Computed values

[r2SCAN+rVV10] Zr3Pt3As4 [I-43d]: density = 10.47 g/cm³, energy above competing phases = 89 meV/atom, cohesive energy = 5.86 eV/atom
[DFT (r2SCAN)] hexagonal La3MgBi5 [P6_3/mcm]: energy of formation = -0.87 eV per atom
[DFT (PBE)] monoclinic Ca2FeN2 [C2/m]: density = 3.48 g/cm³, energy above competing phases = -1 meV/atom, cohesive energy = 4.59 eV/atom
[DFT (PBE)] hexagonal CeNiAl [P-62m]: net moment = 0.00 μB per atom